First-principles data

| formula | space group | theory | ΔE$_f$ [eV atom⁻¹] |
|---|---|---|---|
| ordered ZnTe$_{0.5}$S$_{0.5}$ | P$\bar{4}$m2 | DFT (PBE) | -0.57 |